First-principles data

SrLaIr (Cmcm), on the lattice of SrLaCo; PBEsol; average distance from each atom to its closest neighbor 2.975 angstrom; average distance from the Ir site to its 2 nearest neighbors 2.818 angstrom
ordered Zr0.5Ti0.5Te2 (P2/m), +3.6% shear, axes [010] and [100]; r2SCAN+D3(BJ); average distance from each atom to its closest neighbor 2.801 angstrom; shortest bond length from Ti to its first coordination sphere 2.780 angstrom; first-shell Ti bond distance (max.) 2.798 angstrom
NbPdSi (Pnma), at the lattice parameters of HfPdSi; PBEsol; average distance from each atom to its closest neighbor 2.537 angstrom; average distance from the Nb site to its 15 nearest neighbors 3.015 angstrom
Ca3Fe2PbO9 (P-3m1), at the lattice parameters of Ba3Fe2PbO9; r²SCAN; average distance from each atom to its closest neighbor 2.062 angstrom; average distance from the Ca site to its 12 nearest neighbors 2.835 angstrom
Ga5PAs4 (I-4), on the lattice of In5PAs4; r²SCAN; average distance from each atom to its closest neighbor 2.600 angstrom; average distance from the Ga site to its 4 nearest neighbors 2.628 angstrom
Sb4O7 (P-1), at the lattice parameters of Bi4O7; r²SCAN; average distance from each atom to its closest neighbor 1.999 angstrom; mean first-shell distance ⟨R⟩ for the Sb site 2.239 angstrom
SrMgCu2Ag2 (P-3m1), at the lattice parameters of SrMgCu2Zn2; r²SCAN; average distance from each atom to its closest neighbor 2.684 angstrom; average distance from the Ag site to its 7 nearest neighbors 2.684 angstrom
HfPd5 (Cmmm), at the lattice parameters of VPd5; r²SCAN; average distance from each atom to its closest neighbor 2.730 angstrom; average distance from the Hf site to its 12 nearest neighbors 2.742 angstrom